{"compound": "CrFe3Rh6", "space_group": "P21/m", "method": "r2SCAN meta-GGA", "density of states at the Fermi level [per eV per atom]": 0.75}
{"compound": "Ba2AgAl4Si3", "space_group": "P-4m2", "method": "r2SCAN meta-GGA", "reflectance at a wavelength of 450 nm [%]": 54, "reflectance at a wavelength of 550 nm [%]": 55, "reflectance at a wavelength of 633 nm [%]": 53, "reflectance at a wavelength of 650 nm [%]": 54}
{"compound": "YAu2ZnGa2", "space_group": "P-3m1", "method": "r2SCAN meta-GGA", "C11 [GPa]": 172, "C12 [GPa]": 110, "C13 [GPa]": 66.6, "C33 [GPa]": 118, "C44 [GPa]": 10.7, "C14 [GPa]": 4.2}
{"compound": "MnRh3Ga4", "space_group": "P4/mmm", "method": "r2SCAN meta-GGA", "reflectance at a wavelength of 450 nm [%]": 48, "reflectance at a wavelength of 550 nm [%]": 47, "reflectance at a wavelength of 633 nm [%]": 50, "reflectance at a wavelength of 650 nm [%]": 52}
{"compound": "Rb2Cu2ZrSe4", "space_group": "C2/m", "method": "r2SCAN+rVV10", "absorptive part of the interband relative permittivity at 3 eV": 3.6, "absorptive part of the interband relative permittivity at 5 eV": 6.6}
{"compound": "YScSe3", "space_group": "Cmcm", "method": "r2SCAN shifted to the HSE06 gap", "index of refraction along a at a wavelength of 589 nm": 3.43, "b-axis refractive index at 589 nm": 3.35, "RI at 589 nm (along c)": 3.26}
{"compound": "Ti4CoIr", "space_group": "P4/mmm", "method": "r2SCAN meta-GGA", "modulus of the Co atomic spin moment with SO coupling [Bohr magnetons]": 1.24}
{"compound": "CrTiVTe4", "space_group": "Cm", "method": "r2SCAN meta-GGA", "Te 5s orbital occupancy per atom": 1.8, "centroid of the occupied Te 5s PDOS (EF = 0) [eV]": -11.59, "Te 5p orbital occupancy per atom": 4.5, "centroid of the occupied Te 5p PDOS (EF = 0) [eV]": -3.24}
{"compound": "CaCuP2O7", "space_group": "P-1", "method": "r2SCAN shifted to the HSE06 gap", "refractive index n (λ → ∞)": 1.69, "high-frequency relative permittivity": 2.84, "589 nm refractive index": 1.71, "birefringence in the long-wavelength limit": 0.119, "birefringence value (Δn) at λ = 589 nm": 0.139, "Abbe no.": 42}
{"compound": "Ca2AgSi", "space_group": "Fm-3m", "method": "r2SCAN meta-GGA", "dNN(Ca–Ag) [angstrom]": 3.13, "dNN(Ca–Si) [angstrom]": 3.13}
{"compound": "Mn2FeWO6", "space_group": "P1", "method": "HSE06 hybrid DFT", "theoretical Eg^dir [eV]": 2.25, "bandgap calculated with spin–orbit coupling (SOC) [eV]": 2.11}
{"compound": "Fe2OF3", "space_group": "Amm2", "method": "r2SCAN+U", "C44 [GPa]": 21.8, "C55 [GPa]": 32.3, "C66 [GPa]": 59.7}
{"compound": "HfFe4Al8", "space_group": "I4/mmm", "method": "r2SCAN meta-GGA", "ρλ along the worst axis [×10⁻¹⁶ Ω m²]": 26.4, "spin polarisation of the current [%]": 29}
{"compound": "LaY4Ag5", "space_group": "P4/mmm", "method": "r2SCAN meta-GGA", "Ag 4d orbital occupancy per atom": 9.7, "centroid of the occupied Ag 4d PDOS (EF = 0) [eV]": -5.19}
{"compound": "Ni2InSeS2", "space_group": "Cc", "method": "r2SCAN meta-GGA", "theoretical band gap [eV]": 0.09}
{"compound": "TiVCAs", "space_group": "P6_3mc", "method": "r2SCAN meta-GGA", "atomic volume [A^3/atom]": 12.5}
{"compound": "BaPt5Ge2", "space_group": "Immm", "method": "r2SCAN meta-GGA", "Ba 5p orbital occupancy per atom": 6.0, "centroid of the occupied Ba 5p PDOS (EF = 0) [eV]": -13.14, "Pt 5d orbital occupancy per atom": 9.1, "centroid of the occupied Pt 5d PDOS (EF = 0) [eV]": -3.50, "Ge 4s orbital occupancy per atom": 1.5, "centroid of the occupied Ge 4s PDOS (EF = 0) [eV]": -9.60}
{"compound": "Li2AgBiF6", "space_group": "R3", "method": "r2SCAN meta-GGA", "mean Li Bader volume [Å^3]": 2.8, "mean Ag Bader volume [Å^3]": 17.9, "mean Bi Bader volume [Å^3]": 17.6, "mean F Bader volume [Å^3]": 12.9}
{"compound": "Ti3Ni2IrGa3", "space_group": "P-62m", "method": "r2SCAN meta-GGA", "dNN(Ni–Ga) [angstrom]": 2.48, "dNN(Ir–Ga) [angstrom]": 2.58, "dNN(Ti–Ni) [angstrom]": 2.66}
{"compound": "LiInCl4", "space_group": "C2/m", "method": "r2SCAN+rVV10", "In 5s orbital occupancy per atom": 0.8, "In 5s-band center vs. VBM (occupied states) [eV]": -5.77, "In 5p orbital occupancy per atom": 1.4, "Cl 3p orbital occupancy per atom": 5.5, "Cl 3p-band center vs. VBM (occupied states) [eV]": -1.43}
{"compound": "LaMg9Ag3", "space_group": "C2/m", "method": "r2SCAN meta-GGA", "La 5d orbital occupancy per atom": 3.2, "centroid of the occupied La 5d PDOS (EF = 0) [eV]": -1.16, "La 4f orbital occupancy per atom": 0.1, "centroid of the occupied La 4f PDOS (EF = 0) [eV]": -0.94, "Ag 4d orbital occupancy per atom": 9.9, "centroid of the occupied Ag 4d PDOS (EF = 0) [eV]": -5.19}
{"compound": "BiAs3", "space_group": "Pmm2", "method": "r2SCAN+rVV10", "L*": 84, "color coordinate a*": 0.00, "color parameter b*": -3, "CIELAB chroma": 3}
{"compound": "Sr2Mg15Ag2", "space_group": "R-3m", "method": "r2SCAN meta-GGA", "ρλ along the worst axis [×10⁻¹⁶ Ω m²]": 21.4}
{"compound": "Sc3PSe2", "space_group": "C2/m", "method": "r2SCAN meta-GGA", "C46 [GPa]": 18.4}
{"compound": "CaFe3N3", "space_group": "P2_1/m", "method": "r2SCAN meta-GGA", "effective electron mass in the b direction [m_e]": 3.2, "[101]-direction electron mass [m_e]": 3.8, "[10−1]-direction electron mass [m_e]": 12}
{"compound": "C14H16N2O8Zn", "space_group": "P-1", "method": "r2SCAN+rVV10 shifted to the HSE06 gap", "principal refractive index at 589 nm (24° from b)": 1.54, "refractive index at 589 nm for light polarized at 37° to a": 1.87, "refractive index (589 nm, 23° from c)": 2.44}
{"compound": "Cs2GeS3", "space_group": "C2/m", "method": "HSE06 hybrid DFT", "theoretical band gap [eV]": 3.55}
{"compound": "RhGa6", "space_group": "C2/c", "method": "r2SCAN meta-GGA", "reflectance at a wavelength of 450 nm [%]": 66, "reflectance at a wavelength of 550 nm [%]": 67, "reflectance at a wavelength of 633 nm [%]": 68, "reflectance at a wavelength of 650 nm [%]": 68}
{"compound": "Rb2RuBr2F4", "space_group": "P-1", "method": "r2SCAN shifted to the HSE06 gap", "theoretical excess of the optical onset over the energy gap [eV]": 0.07, "E_onset (direct absorption, α = 10/μm) [eV]": 3.32, "direct absorption coefficient at 589 nm [per μm]": 0.00, "theoretical maximum power conversion efficiency of a 0.5 μm thick solar cell from direct absorption [%]": 5.2}
{"compound": "C20H22N4O6S2", "space_group": "P-1", "method": "r2SCAN+rVV10", "C 2p orbital occupancy per atom": 2.8, "C 2p-band center vs. VBM (occupied states) [eV]": -5.16, "H 1s orbital occupancy per atom": 0.6, "H 1s-band center vs. VBM (occupied states) [eV]": -5.79, "O 2p orbital occupancy per atom": 4.7, "O 2p-band center vs. VBM (occupied states) [eV]": -3.72}
{"compound": "La2Cu3GaSn4", "space_group": "P-4m2", "method": "r2SCAN meta-GGA", "Ga 4s orbital occupancy per atom": 1.1, "centroid of the occupied Ga 4s PDOS (EF = 0) [eV]": -7.24, "Ga 4p orbital occupancy per atom": 2.2, "centroid of the occupied Ga 4p PDOS (EF = 0) [eV]": -4.21, "Sn 5s orbital occupancy per atom": 1.4, "centroid of the occupied Sn 5s PDOS (EF = 0) [eV]": -7.88}
{"compound": "PtRh5Te8", "space_group": "F-43m", "method": "r2SCAN meta-GGA", "C11 [GPa]": 122, "C12 [GPa]": 92.9, "C44 [GPa]": 30.4}